crystal & symmetry & system & method & energy of formation [eV] \\
\hline
ScSb$_3$Se$_6$ & P1 & neutral vacancy on the Se sublattice (site 2 of 6), 30-atom cell, from the pure elements & PET-OMat-S+D3(BJ) (machine-learned potential) & 1.81 \\